First-principles data

We ran G₀W₀@HSE06 (with r2SCAN's spin-orbit coupling added) on Bi2LiO6V (Cc, #9) (start: HSE06) and found that its least direct gap by G0W0 from HSE06 with spin-orbit coupling is 4.05 eV and its excess of the least direct gap over the band gap by G0W0 from HSE06 with spin-orbit coupling is 0.03 eV.